Simulation summary

compound	space group	functional	volume per atom [Å³/atom]
MgVRh2	P4/mmm	TM	14
SrCa2Sb2	P-3m1	LDA	34